DFT results

HSE06 ΔSCF on r2SCAN+rVV10 geometries predicts that a surface Hf atom (bonded to 4 O, and to O of the adsorbate; 0.9 Å below the adsorbate-free surface's top heavy atom) beside reacted Si(OEt)4 (split into C6H15O3Si (on Hf and O) and C2H5O (on Hf)) on bare, unpassivated (001) surface of the monoclinic polymorph of HfO2 (areal coverage of 0.95 per square nanometer) (remark: its lab check passed, but had no case like this; the surface is metastable, as it has a lower form; its calibration, in a metal, may not carry over; other products may be lower; less sure for a transition metal in a compound) has a Hf 4f7/2 binding energy (referenced to the vacuum level of the adsorbate-free surface, calibrated to one measured line) of 22.34 eV.
PBEsol ΔSCF on r2SCAN+rVV10 geometries predicts that a Hf atom (bonded to H and 4 Cl) of intact adsorbed HfCl4 on β-Si3N4(0001) with 6.0 Si-H and 6.0 NH per nm² (areal coverage of 0.67 per square nanometer) (remark: its lab check passed, but had no case like this; its calibration, in a metal, may not carry over; less sure, as electrons probably drifted into a level that the hole pulls down; less sure for a transition metal in a compound) has a Hf 4f7/2 binding energy (referenced to the vacuum level of the adsorbate-free surface, calibrated to one measured line) of 22.23 eV.